Q: What does SevenNet-l3i5 (machine-learned potential) give for NiCo₂Si₆ [No. 71]?
A: The heat of formation is -0.47 eV atom⁻¹.

Q: What does LDA+U give for MnNb2O6 [P42/mnm]?
A: The magnetic moment is 0.56 μB per atom.

Q: What does DFT-PBE give for Cu₂AuIn [No. 216]?
A: The heat of formation is 0.00 eV atom⁻¹.

Task: estimate the DFT-PBE result for BiSc₂F₉ [No. 65] (in the YSc₂F₉ lattice).
Answer: calculated lowest direct band-gap energy E_dir 4.729 eV